DFT results

harmonic transition-state theory on RPBE//rev-vdW-DF2 predicts that the reaction MoI4* + SiI3* → MoI3* + SiI4* on Si-terminated Mo3Si(110) (remark: close to its periodic image, so may depend on the cell's size) has a log10 of the forward rate constant in s⁻¹ (200 °C, per site at unit coverages) of -0.7, a log10 of the forward rate constant in s⁻¹ (300 °C, per site at unit coverages) of 1.7, a log10 of the forward rate constant in s⁻¹ (400 °C, per site at unit coverages) of 3.3 and a log10 of the backward rate constant in s⁻¹ (300 °C, per site at unit coverages) of 0.1. RPBE//rev-vdW-DF2 predicts that CH3C(N)NCO adsorbed on the Cu (111) facet (remark: the same calculation in rev-vdW-DF2 missed its lab check) has a formation energy (against CH4(g), NH3(g), H2O(g) and H2(g)) of 6.64 eV. HSE06 on r2SCAN geometries gives a Zn atom (bonded to 3 O and 1 H; to 4 O without the defect; 1.83 Å from the defect) at interstitial H (charge -1; as H on metal; nearest metals Ga at 1.7 Å, Zn at 1.8 Å, Zn at 2.1 Å, Zn at 3.3 Å and Ga at 3.7 Å) in low-density non-crystalline InGaZnO4 (mass density 5.53 g/cm³) (remark: such values missed their lab check; a learned potential made the glass; usually not the lowest form at this charge; includes a lasting rearrangement of the glass) a quadrupole coupling C_Q of ⁶⁷Zn of 30.9 MHz. ωB97M-V/SMD//B3LYP-D4 with 12 explicit outer waters gives La(OH)4(H2O)3⁻ (aq) (capped trigonal prismatic, singlet) a total intrinsic atomic orbital charge on the outer waters of -0.66 e. r2SCAN-D4//PBE0-D3(BJ) predicts that the gas-phase reaction SiH2(NHtBu)2 + H2O → SiH2(NHtBu)(OH) + tBuNH2 (remark: not checked against measurements) has a reaction enthalpy at 298 K of -43.9 kJ/mol. LAK on r2SCAN geometries predicts that an O atom (bonded to 1 In and 2 Ga at 1.80 to 2.09 Å) in amorphous indium-gallium oxide (1:2 In:Ga) (defect-free, quenched sample 1) (remark: such values missed their lab check; a learned potential made the glass) has a quadrupole coupling C_Q of ¹⁷O of 5.37 MHz. r2SCAN ΔSCF on r2SCAN+rVV10 geometries gives a C atom (in C5H8O2; bonded to H and 2 C) of reacted acetylacetone (enol) (turned into C6H11O2 (with CH3 from the slab, on Si)) on α-cristobalite SiO2(101) with 2.4 OSiMe3 and 2.4 OH per nm² (coverage 0.61 per nm²) (remark: not checked against measurements; one of several forms of this termination; other products may be lower) a core-level C 1s binding-energy shift (relative to C bonded to H and 2 C in gaseous Hacac) of -1.75 eV, an initial-state part of the C 1s shift (relative to C bonded to H and 2 C in gaseous Hacac) of -0.72 eV and a final-state (screening) part of the C 1s shift (relative to C bonded to H and 2 C in gaseous Hacac) of -1.03 eV. detailed balance with unit sticking on rev-vdW-DF2 predicts that CuI on Al-terminated θ-CuAl2(001) (remark: this method missed its lab check on binding energies) has a log10 of the desorption rate constant in s⁻¹ (200 °C) of -17.3, a log10 of the desorption rate constant in s⁻¹ (300 °C) of -11.5 and a log10 of the desorption rate constant in s⁻¹ (400 °C) of -7.5. ωB97X-D3(BJ) gives gaseous MoO(OMe)2 (name: dimethoxooxomolybdenum) (remark: a ground state's spin is unsure) a shortest Mo-O distance (center to ligand) of 1.661 Å, a longest Mo-O distance (center to ligand) of 1.826 Å, a smallest O-Mo-O angle of 116 degrees and a largest O-Mo-O angle of 128 degrees. RPBE//rev-vdW-DF2 predicts that the dissociation of Ti(CH3C(CH2)CH3)Cl3* into TiCl3* and CH3C(CH2)CH3* on Al-terminated γ-TiAl(110) (remark: this method puts whole depositions too far uphill; may include the slab's own magnetism) has a reaction energy (each species adsorbed separately) of -0.50 eV. r2SCAN+rVV10 gives an adsorbed W cluster of 5 atoms on fluorinated alpha-Al2O3 (0001) having 15.3 F/nm² in bridging positions (lowest heaped or upright form) (remark: the program warned about an electronic state) a shortest W-W distance within the cluster of 2.30 Å, a shortest distance to a surface F atom of 2.36 Å, a net Bader charge on the cluster of 0.09 e, a net Hirshfeld spin moment on the cluster of 0.1 μB and an adhesion energy against the free cluster frozen in this shape (positive if bound) of 0.72 eV. r2SCAN+rVV10 predicts that the reaction [C11H19O2]* + HfCl4 → Cl* + [C11H19O2]HfCl3 at a full inhibitor layer of 2,2,6,6-tetramethyl-3,5-heptanedione (enol) (bound by Hthd + NH2* → C11H19O2* + NH3; 1.7 per nm²) on amorphous Si3N4 film surface with NH2 and NH site densities of 4.3 and 4.3 nm⁻², respectively (1.16 nm² cell) (remark: not checked against measurements; from a constrained structure, not a true saddle; its edge-sharing tetrahedra may be unusually reactive; one patch of a glass that a learned potential made; the slab has a lower form) has a transition-state energy (relative to the separated reactants) of 2.67 eV and an activation barrier (from the adsorbed state) of 3.09 eV. r2SCAN+rVV10 predicts that a single Mo adatom on the Mo_0.75Pb_0.25 surface alloy on Mo(110) (alloyed in the top layer only) (remark: not checked against measurements; the adatom is metastable, as it's lower once it enters or rearranges the surface; the added element's arrangement is assumed) has a hopping diffusion barrier in the easiest direction of 1.482 eV and a barrier for exchange with a surface atom of 1.638 eV. r2SCAN+rVV10 gives an N atom (in C4H12NSi; bonded to 2 C and Si, and to Hf of the surface) of reacted SiMe2(NMe2)2 (split into C4H12NSi (on Hf and O) and C2H6N (on Hf)) on pristine (-111) facet of m-HfO2 (coverage 0.76 per nm²) (remark: other products may be lower) a shortest bond length N-C of 1.47 Å, a longest bond length N-C of 1.48 Å, a bond length N-Si of 1.80 Å, a bond length N-Hf (to the surface) of 2.50 Å and a height above the adsorbate-free surface's top heavy atom of 1.6 Å. r2SCAN-D4//PBE0-D3(BJ) predicts that the gas-phase reaction AlMe3(OH2) → AlMe3 + H2O (remark: this method missed its lab check) has a bond dissociation enthalpy at 298 K of 68.5 kJ/mol. HSE06 on r2SCAN geometries predicts that an H on metal at interstitial H (charge -1) in amorphous In-Ga-Zn-O (In:Ga:Zn = 2:1:1) (remark: such values missed their lab check, which had only other elements; a learned potential made the glass; some sites include a lasting rearrangement of the glass; most sites probably have a lower form) has a size of the quadrupole coupling C_Q of ²H (mean over the 5 sites where it's bonded to 1 In and 1 Ga) of 0.053 MHz and a size of the quadrupole coupling C_Q of ²H (mean over the 5 sites where it's bonded to 1 In and 1 Zn) of 0.060 MHz. PBEsol ΔSCF on HSE06 geometries predicts that an O atom (bonded to 3 Hf at 2.05 to 2.43 Å; 4.3 Å into the amorphous HfO2 from the interface) in a stack of a-HfO2 on a-InGaZn4O7 (remark: atoms' shifts narrowly missed their lab check; one small model of the interface; includes this model's interface dipole) has a core-level O 1s binding-energy shift (relative to the mean line inside the amorphous InGaZn4O7) of -0.82 eV, an initial-state part of the O 1s shift (relative to the mean line inside the amorphous InGaZn4O7) of -1.03 eV and a final-state (screening) part of the O 1s shift (relative to the mean line inside the amorphous InGaZn4O7) of 0.21 eV. harmonic transition-state theory on rev-vdW-DF2 predicts that the surface reaction SiH_ad → H_ad + Si_ad on Ru(0001) in the presence of 11.8 preadsorbed F per nm² (1.02 nm² cell) (remark: this method missed its lab check on clean surfaces' barriers; an adsorbed state may be short-lived; only an estimate, as no saddle converged) has a log10 of the forward rate constant in s⁻¹ (200 °C) of 5.8, a log10 of the forward rate constant in s⁻¹ (300 °C) of 7.1 and a log10 of the forward rate constant in s⁻¹ (400 °C) of 8.0. HSE06 on r2SCAN geometries predicts that a Zn atom (bonded to 4 O at 1.95 to 2.01 Å) in amorphous In-Ga-Zn-O (In:Ga:Zn = 1:2:1) (defect-free, quenched sample 4) (remark: such values missed their lab check; a learned potential made the glass) has a quadrupole coupling C_Q of ⁶⁷Zn of -17.6 MHz. ωB97M-V/SMD//B3LYP-D4 with no outer waters gives the aqueous [Ni(C2H6O2)(H2O)4]²⁺ ion (octahedral, triplet, ligand bound by 2 alcohol OH, protonated at coordinated alcohol O ×2; ligand, in any protonation state: ethylene glycol) a Wiberg bond order from Ni to the ligand's alcohol OH of 0.16 and a Wiberg bond order from Ni to water of 0.17. DFT-LDA gives Li/Zr co-substituted wurtzite GaN with cation-site fractions of 2.08% Li and 4.17% Zr (stress-free, one quasi-random Ga45Zr2LiN48 cell, lowest unconstrained path found for polarization reversal in 48 formula units) (remark: not checked against measurements) a switching barrier of 110.5 meV per formula unit. HSE predicts that a Si atom (bonded to 3 O at 1.58 to 1.63 Å and 1 F at 1.59 Å; bonded to the added F; 4.4 Å into the amorphous SiO2 from the interface) at an O vacancy with added F (charge -1; 3.8 Å into the amorphous SiO2 from the interface) in a stack of SiO2 on (001)-oriented Si0.75Ge0.25 strained to match the silicon lattice (remark: one small model of the interface; the alloy is an ordered stand-in) has an intrinsic-atomic-orbital (IAO) charge of Si (ground state) of 1.89 e. HSE06 + a hydrogenic model with r2SCAN's band mass predicts that the point defect Ta_{i} in indium mononitride (remark: an unsure finite-size correction; a lower state may be missing; spin-orbit coupling matters here, and is left out; less sure for a partly filled d or f shell; this method missed its lab check) has a transition level above valence band (+4/+3) of 0.59 eV, a transition level below conduction band (+4/+3) of 0.09 eV, a transition level above valence band (+3/+2) of 0.63 eV, a transition level below conduction band (+3/+2) of 0.05 eV, a transition level above valence band (+2/+1) of 0.66 eV and a transition level below conduction band (+2/+1) of 0.02 eV. optB86b-vdW on r2SCAN geometries predicts that the point defect V_{Mo}^{0} in hexagonal molybdenum monocarbide (P-6m2, no. 187) (remark: not checked against measurements) has a formation energy (against bulk Mo) of 6.09 eV. r2SCAN+SOC + Boltzmann transport with a constant mean free path predicts that SrHgPb (P63mc) (r2SCAN structure) (remark: the same calculation in r2SCAN missed its lab check) has an ordinary weak-field Hall coefficient at 295 K (negative if electron-like) (field along a) of -61.7 ×10⁻¹⁰ m³/C, an ordinary weak-field Hall coefficient at 295 K (negative if electron-like) (field along c) of -57.3 ×10⁻¹⁰ m³/C and an ordinary weak-field Hall coefficient at 295 K (negative if electron-like) (averaged over directions) of -60.2 ×10⁻¹⁰ m³/C. r²SCAN gives a free-standing 0.64 nm thick (100) film of Mo2N (I41/amd) (3 atomic layers, 300 K, current along [001]) (remark: not checked against measurements) a ballistic conductance per width (Fermi level shifted by -0.2 eV) of 3.57 G₀/nm, a ballistic conductance per width (Fermi level shifted by -0.1 eV) of 4.07 G₀/nm, a ballistic conductance per width (Fermi level shifted by +0.1 eV) of 3.18 G₀/nm and a ballistic conductance per width (Fermi level shifted by +0.2 eV) of 4.33 G₀/nm. rev-vdW-DF2//r2SCAN+rVV10 gives the reaction SiH4(g) + Cl* → H* + SiH3Cl(g) (exchange with a surface group; the two bonds swap partners) at a surface Si atom on Cl/Si(001)-(2×1) (2.36 nm² cell) (remark: not checked against measurements) an adsorption energy before reaction (negative if bound) of -0.13 eV, a reaction energy (from the separated reactants to the separated products) of 0.01 eV and a reaction energy (from the separated reactants to the adsorbed products, before desorption) of 0.11 eV. DFT-LDA predicts that rutile TiO2 with 2 Al for Ti and 1 O vacancy in 16 formula units (lowest arrangement found, (001) film at 0% biaxial strain, space group Fmm2, the ideal rutile cell's axes a ≤ b, single domain at 0 K and fixed strain) (remark: the same calculation in r2SCAN+rVV10 missed its lab check; functionals disagree over twofold along one direction; functionals disagree on whether it's polar; the cell is polar, so this may be a frozen ferroelectric's response; undoped rutile TiO2 comes out much too soft) has a lowest principal static permittivity of 60.1, a middle principal static permittivity of 103 and a highest principal static permittivity of 435. r²SCAN predicts that an O atom (bonded to 3 In and 1 Ga; 2.59 Å from the defect) at interstitial H (charge -1; as H on metal; nearest metals In at 1.9 Å, Ga at 2.4 Å, In at 2.6 Å, Ga at 2.9 Å and In at 3.0 Å) in amorphous indium-gallium oxide (2:1 In:Ga) (remark: not checked against measurements; a learned potential made the glass; usually not the lowest form at this charge; without the cell's charged background, about 0.2 eV higher per unit of positive charge; with the core hole its sign may differ) has an initial-state O 1s binding-energy shift (relative to its element's mean in the defect-free film) of 0.10 eV and an initial-state O 1s binding-energy shift (relative to the same atom without the defect) of 0.04 eV. optB86b-vdW on r2SCAN geometries gives Cu on N's site in Ta4N3 (I4/mmm) (an ordered alloy, the lowest of the inequivalent sites, rich limits set by the pure elements or spontaneous vacancies, ignoring other compounds) (remark: not checked against measurements) a solution energy (Ta-rich, Cu from bulk Cu) of 3.54 eV and a solution energy (N-rich, Cu from bulk Cu) of 4.60 eV. B2GP-PLYP-D3(BJ)//ωB97X-D3(BJ) gives SiFClI⁺ formation from gas-phase SiF2ClI (e⁻ + SiF2ClI → SiFClI⁺ + F + 2e⁻) (remark: not checked against measurements) a thermochemical threshold energy at 0 K of 14.31 eV. r2SCAN+rVV10 predicts that one Cr atom on free-standing graphene with a 21.8° tilt boundary of pentagons and heptagons (where it lands, in a periodic sheet of 96 atoms) has a work function (on the atom's side) of 3.76 eV.